DFT results

[HISS] substitutional F at the O site in low-density amorphous InGaZnO₄ (ρ = 5.24 g/cm³), at an O site originally bonded to Ga at 1.86 Å, Ga at 1.90 Å, Zn at 2.03 Å, Zn at 2.27 Å (remark: a learned potential made the glass; not checked against measurements; one site in one model; one of its charges may have a lower form; the ion has left its site, so it's more like an interstitial near a neutral vacancy; includes a lasting rearrangement of the glass): (+/−) level's depth below the conduction band minimum = -0.19 eV